First-principles data

| Crystal | Space group | Theory | Result |
|---|---|---|---|
| U₃AgCs₂S₈ | Cm | r2SCAN+rVV10 | mean Bader charge on cesium atoms 0.84 e; mean Bader charge on silver atoms 0.49 e; mean Bader charge on uranium atoms 2.14 e; mean Bader charge on sulfur atoms -1.07 e |
| MoOF₂ | I4/m | r2SCAN+U | mean Bader charge on molybdenum atoms 2.50 e; mean Bader charge on oxygen atoms -1.04 e; mean Bader charge on fluorine atoms -0.73 e |
| BaCeNiSe4 | P21/m | r2SCAN+rVV10 | mean Bader charge on barium atoms 1.45 e; mean Bader charge on cerium atoms 1.83 e; mean Bader charge on nickel atoms 0.46 e; mean Bader charge on selenium atoms -0.94 e |
| Al₁₀Mn₂Sc | Cmcm | r2SCAN | mean Bader charge on aluminum atoms 0.42 e |